First-principles data

When rhombohedral Zn3Al2Te6 [R3] is calculated with r2SCAN with the gap of HSE06, with independent particles, the largest principal refractive index at 532 nm is 3.06. We ran r2SCAN+rVV10 on tetragonal LiPd2Ag3 [P4/mmm] and found that its bulk modulus is 102 GPa. We ran r²SCAN on cubic Cr4SnSe8 [F-43m] and found that its formation enthalpy is -0.74 eV/atom. When orthorhombic Hf2TiO6 [Pbcn] is calculated with r2SCAN+rVV10, the shear elastic modulus is 63 GPa and the E-modulus is 164 GPa. In experiments on GeTe (R3m), the work function is 4.8 eV (2e+20 carriers per cm³, p-type, from Al-Al2O3-GeTe junction, tunnelling). When the orthorhombic GeTe (010) surface [Cmcm] is calculated with r2SCAN+D4, the vacuum work function is 4.52 eV. When Ag2Nb4O11 [Cc] (gap: HSE06, wavelength: 2000, pitch: 900, height: 1000) is calculated with r2SCAN with the gap of HSE06, with independent particles, the film RI at 2000 nm is 2.35 and the extinction coefficient κ of the film at a wavelength of 2000 nm is 0.00. When cubic ZnCr2Te4 [Fd-3m] is calculated with r2SCAN, for the best-conducting or the mean polarisation, the photon energy for an interband contribution of 1 to the imaginary permittivity (light polarized along the best-conducting direction or polarization-averaged) is 0.95 eV. We ran r²SCAN on the tetragonal CaIr2Ge2 (001) surface [I4/mmm] and found that its vacuum work function is 2.27 eV. We ran Boltzmann equation in r2SCAN on trigonal Sr9Sn3N2 [P-3m1] and found that its off-diagonal share of the lattice thermal conductivity at 300 K from r2SCAN Boltzmann transport is 16.03 % and its r2SCAN BTE mode-averaged phonon linewidth normalized by frequency at 300 K is 3.71 %. We ran HSE06 with independent particles, at long wavelengths on CuAu-ordered GaAlAs2 (wavelength: 248) and found that its n(0) (HSE06, IPA) is 2.97 and its static birefringence Δn (HSE06, IPA) is 0.002. We ran r²SCAN on CuGeAsS [Pmn21] (temperature: 300) and found that its c-axis κ_lat at 300 K from first-principles Boltzmann transport (r²SCAN) is 9.46 W/(m K). When orthorhombic CrMnB3 [Cmcm] is calculated with r²SCAN, the density is 5.78 g cm⁻³, the signed distance to the hull of all other phases (positive above) is -4 meV/atom, the E_coh is 5.46 eV/atom and the total density of states (TDOS) at E_F is 0.34 per eV per atom. We ran r²SCAN on the CuPt-ordered InGaAs2 (01-18) surface and found that its E_surf is 0.60 J/m^2. When tetragonal Pd14GaSi [P4/mmm] is calculated with r²SCAN, the bulk modulus is 183 GPa. When orthorhombic MgGeN2 (temperature: 300, mass of: Ge, mass: 28.0) is calculated with Boltzmann equation in r2SCAN, with Ge's mass set to 28, the directionally averaged κ_L at 300 K from the r2SCAN phonon BTE with one element's mass altered is 77.18 W/(m K), the phonon thermal conductivity κ_ph in the highest-κ direction at 300 K, from the Boltzmann equation with r2SCAN and a modified mass for one element is 78.39 W/(m K), the minimum over directions of the lattice thermal conductivity κ_l at 300 K from r2SCAN Boltzmann transport with mass substitution on one element is 76.49 W/(m K), the ratio of maximum to minimum directional lattice thermal conductivity at 300 K from the Boltzmann transport equation with r2SCAN and an altered atomic mass for one element is 1.02, the r2SCAN BTE isotope-pure κ_ph at T = 300 K, averaged over directions, with one element assigned a different mass is 83.25 W/(m K) and the mean phonon Γ/ω at 300 K (r2SCAN BTE, atomic mass of one species altered) is 0.40 %. When Fe2C (phase not stated) is measured, the density is 7.185 g/cm³ (X-ray). We ran r2SCAN+rVV10 on eta carbide (Fe2C) and found that its density is 7.29 g cm⁻³, its signed distance to the hull of all other phases (positive above) is 182 meV/atom, its E_coh is 5.67 eV/atom and its total density of states (TDOS) at E_F is 0.54 per eV per atom. When MnSb4O12 [P1] is calculated with Boltzmann equation in the hybrid HSE06 (remark: without scattering by spins), the anisotropy factor κ_lat(max)/κ_lat(min) at T = 300 K from the BTE with the HSE06 hybrid functional is 1.78, the HSE06 Boltzmann-transport lattice thermal conductivity κ_l along the poorest-conducting direction at 300 K is 11.54 W/(m K) and the HSE06 lattice thermal conductivity κ_lat at 300 K, averaged over x, y and z is 15.33 W/(m K). When orthorhombic Rb2AuI4 [Pbam] is calculated with r²SCAN, the shear elastic modulus is 4 GPa and the E-modulus is 9 GPa. We ran r2SCAN+rVV10 on the rhombohedral SrCu4As2 (10-11) surface [R-3m] and found that its E_surf is 1.02 J/m^2. We ran HSE06 with independent particles on triclinic AgSnF6 [P-1] and found that its Abbe value based on the HSE06 electronic structure is 17.0, its HSE06 high-frequency dielectric constant in the independent-particle approximation is 2.23 and its optical absorption coefficient at 193 nm (HSE06 bands) is 11.68 per μm. When monoclinic AgZnInTe3 [Cm] is calculated with r2SCAN+rVV10, the BTE-calculated LTC along the a axis at 300 K using r2SCAN is 2.29 W/(m K), the BTE-calculated b-direction phonon thermal conductivity κ_ph at 300 K in r2SCAN is 2.70 W/(m K), the c-axis κ_lat at 300 K from first-principles Boltzmann transport (r²SCAN) is 2.16 W/(m K), the mean free path above which phonons carry half of the heat at 300 K (Boltzmann transport, r²SCAN) is 73.4 nm, the average lattice thermal conductivity κ_L at 300 K without isotope scattering (Boltzmann transport equation, r2SCAN) is 2.42 W/(m K) and the four-phonon contribution to the total scattering rate of heat-carrying phonons at 300 K (BTE, r2SCAN) is 28.8 %. When the (101) surface of MgAg5Al2 [Fmm2] is calculated with r²SCAN, the E_surf is 0.95 J/m^2. We ran Boltzmann equation in r2SCAN+rVV10 on monoclinic CsHS3 [P21] and found that its r2SCAN BTE mode-averaged phonon linewidth normalized by frequency at 300 K is 10.21 %. When tetragonal Nb3Se2 [I4/mmm] is calculated with r²SCAN, the average volume per atom is 20.3 Å³ per atom.